AlNb2Mo (space group Immm) by PBEsol -> formation energy from the elements -0.13 eV/atom
U2Cu4P5 (space group I4/mmm) by PBEsol -> formation energy from the elements -0.52 eV/atom